{"formula": "Sc2Mo3O12", "sg": "Pbcn", "case": "F on O's site, site 8d at 0.17 0.36 0.2", "xc": "r²SCAN with HSE06 band edges", "remark": "further charges may be stable", "free-to-bound emission linewidth at 300 K (hole capture in charge state 0) [eV]": 0.78}
{"formula": "LaPd2As2", "sg": "I4/mmm", "case": "(101) surface, ending in Pd over As", "xc": "r²SCAN", "E_vac − EF [eV]": 4.79}